Formula & Space group & Functional & Result \\
\hline
Ga2In2Ca3 & C2/m & DFT (r2SCAN) & ρλ product along the least favorable axis 82.0 ×10⁻¹⁶ Ω m² \\
Al4Cr2Hf & I4/mmm & DFT (r2SCAN) & ρλ product along the least favorable axis 97.5 ×10⁻¹⁶ Ω m² \\
Al3Ni4Hf & R-3m & DFT (r2SCAN) & ρλ product along the least favorable axis 11.5 ×10⁻¹⁶ Ω m² \\
In5Pd2Mg5 & C2/m & DFT (r2SCAN) & ρλ product along the least favorable axis 20.9 ×10⁻¹⁶ Ω m² \\
Ba8PtAu2 & C2/m & DFT (r2SCAN) & ρλ product along the least favorable axis 51.6 ×10⁻¹⁶ Ω m² \\
AlRh3 & I4/mmm & DFT (r2SCAN) & ρλ product along the least favorable axis 17.9 ×10⁻¹⁶ Ω m² \\
Hf5VSb2 & I4/mcm & DFT (r2SCAN) & ρλ product along the least favorable axis 29.6 ×10⁻¹⁶ Ω m² \\
BaCo2P2 & I4/mmm & DFT (r2SCAN) & ρλ product along the least favorable axis 41.7 ×10⁻¹⁶ Ω m²; spin polarization of the current 38 % \\
Sc4Mg3S8 & C2/m & DFT (r2SCAN) & ρλ product along the least favorable axis 28.9 ×10⁻¹⁶ Ω m² \\
Ga3Ag5 & P-4m2 & DFT (r2SCAN) & ρλ product along the least favorable axis 19.9 ×10⁻¹⁶ Ω m² \\
FeY2O5 & Pnma & r2SCAN+U & ρλ product along the least favorable axis 489 ×10⁻¹⁶ Ω m²; spin polarization of the current 100 % \\
Bi4Pd15Zr & P4/mmm & DFT (r2SCAN) & ρλ product along the least favorable axis 28.4 ×10⁻¹⁶ Ω m² \\